Calculated properties

## LiBGeS4 (space group I-4), I-4 order with 100% unlike pairs
GW (G0W0@HSE06) results
calculated band gap: 4.52 eV